Simulation summary

crystal & space group & case & method & remark & surface energy σ [J/m^2] \\
\hline
(110)-oriented ScHfP$_2$ surface & No. 141 & 7.4 Å slab & LDA & doubtful: it includes the strain energy of another functional's geometry & 1.96 \\